{"compound": "AlCd2NaTe4", "space_group": "I-42m, No. 121", "method": "DFT-LDA", "remark": "doubtful: it includes the strain energy of another functional's geometry", "formation energy from the elements [eV atom⁻¹]": -0.47}
{"compound": "Co2NiCu2", "space_group": "C2/m", "method": "optPBE-vdW", "remark": "doubtful: it includes the strain energy of another functional's geometry", "formation energy from the elements [eV atom⁻¹]": 0.12}
{"compound": "Ga3Ag4CdSr2", "space_group": "P-4m2, No. 115", "method": "r2SCAN meta-GGA", "formation energy from the elements [eV atom⁻¹]": -0.30}
{"compound": "tetragonal BaTiO3", "space_group": "P4mm", "method": "r2SCAN meta-GGA", "formation energy from the elements [eV atom⁻¹]": -3.41, "experimental value": "formation enthalpy -1659.8 kJ/mol (298 K)"}
{"compound": "TaMoSi3C5", "space_group": "P3m1", "method": "RPA@PBEsol", "remark": "doubtful: it includes the strain energy of another functional's geometry", "formation energy from the elements [eV atom⁻¹]": 0.02}
{"compound": "Hf2Ni3Si4", "space_group": "P-3m1", "method": "vdW-DF-C09", "remark": "doubtful: it includes the strain energy of another functional's geometry", "formation energy from the elements [eV atom⁻¹]": -0.40}
{"compound": "C8H4F2O2", "space_group": "C2/c, No. 15", "method": "DFT-LDA", "remark": "doubtful: it relaxed to a cell whose proportions differ from the given one's by over 8%", "formation energy from the elements [eV atom⁻¹]": -0.37}
{"compound": "Pd6TlSb", "space_group": "P4/mmm", "method": "PET-OMAD-S (machine-learned potential)", "formation energy from the elements [eV atom⁻¹]": -0.35}
{"compound": "IrMoNb2", "space_group": "P4/mmm, No. 123", "method": "OFR2", "formation energy from the elements [eV atom⁻¹]": -0.31}
{"compound": "Zn8La2SrBa5", "space_group": "I4/mmm, No. 139", "method": "HSE06 hybrid DFT", "formation energy from the elements [eV atom⁻¹]": -0.18}
{"compound": "Mg2Cd3S3Se2", "space_group": "R3m", "method": "GGA-PBEsol", "formation energy from the elements [eV atom⁻¹]": -0.89}
{"compound": "Ga3PAs2", "space_group": "P-3m1, No. 164", "method": "HSE06 hybrid DFT", "formation energy from the elements [eV atom⁻¹]": -0.03}
{"compound": "SnAgAs", "space_group": "C2, No. 5", "method": "r2SCAN meta-GGA", "formation energy from the elements [eV atom⁻¹]": 0.10}
{"compound": "LuNb2Al4", "space_group": "I4/mmm", "method": "r2SCAN meta-GGA", "formation energy from the elements [eV atom⁻¹]": -0.47}
{"compound": "FeScSb", "space_group": "P63mc, No. 186", "system": "ferromagnetic", "method": "RPA@PBEsol", "remark": "doubtful: it includes the strain energy of another functional's geometry", "formation energy from the elements [eV atom⁻¹]": -0.50}
{"compound": "GaPdZr", "space_group": "P63/mmc, No. 194", "method": "optB88-vdW", "formation energy from the elements [eV atom⁻¹]": -0.73}
{"compound": "ZnCd3Se3Te", "space_group": "Pmm2, No. 25", "method": "vdW-DF", "formation energy from the elements [eV atom⁻¹]": -0.61}
{"compound": "Ta2TiWN2", "space_group": "P21/m", "method": "GGA-PBEsol", "formation energy from the elements [eV atom⁻¹]": -0.91}
{"compound": "GaAg2ScS4", "space_group": "C2, No. 5", "system": "C2-ordered", "method": "PET-MAD-S 1.6 (machine-learned potential)", "formation energy from the elements [eV atom⁻¹]": -0.98}
{"compound": "WSn2Se4Te2", "space_group": "P3m1, No. 156", "method": "HSE06 hybrid DFT", "remark": "doubtful: it includes the strain energy of another functional's geometry", "formation energy from the elements [eV atom⁻¹]": -0.08}
{"compound": "Pb2S3", "space_group": "P21/c, No. 14", "method": "r2SCAN meta-GGA", "formation energy from the elements [eV atom⁻¹]": -0.30}
{"compound": "SrB2PbO6", "space_group": "R-3", "method": "MACE-MPA-0 (machine-learned potential)", "formation energy from the elements [eV atom⁻¹]": -2.32}
{"compound": "Au2MoNb2", "space_group": "I4/mmm, No. 139", "method": "DFT-LDA", "remark": "doubtful: it includes the strain energy of another functional's geometry", "formation energy from the elements [eV atom⁻¹]": -0.17}
{"compound": "Heusler PbPd2Dy", "method": "GGA-PBEsol", "formation energy from the elements [eV atom⁻¹]": -0.66}
{"compound": "HfMgN2", "space_group": "P3m1, No. 156", "method": "r²SCAN+D3(BJ)-ATM", "formation energy from the elements [eV atom⁻¹]": -1.61}
{"compound": "Zn4CoMgO6", "space_group": "P3, No. 143", "method": "DFT-LDA", "remark": "doubtful: it includes the strain energy of another functional's geometry", "formation energy from the elements [eV atom⁻¹]": -1.77}
{"compound": "Bi2Sr4O", "space_group": "I4/mmm, No. 139", "method": "vdW-DF-C09", "formation energy from the elements [eV atom⁻¹]": -1.74}
{"compound": "SnZn4Te4Se", "space_group": "Cm, No. 8", "method": "HSE06 hybrid DFT", "formation energy from the elements [eV atom⁻¹]": -0.51}
{"compound": "PbCo2Mn", "space_group": "Fm-3m, No. 225", "method": "RPA@PBEsol", "remark": "doubtful: it includes the strain energy of another functional's geometry", "formation energy from the elements [eV atom⁻¹]": 0.16}
{"compound": "InBi", "space_group": "P63/mmc", "method": "GGA-PBEsol", "formation energy from the elements [eV atom⁻¹]": 0.07}
{"compound": "Pb2SeS3", "space_group": "Pma2, No. 28", "method": "HSE06 hybrid DFT", "formation energy from the elements [eV atom⁻¹]": -0.31}
{"compound": "Ni3Au", "space_group": "P63/mmc", "method": "r2SCAN meta-GGA", "formation energy from the elements [eV atom⁻¹]": 0.13}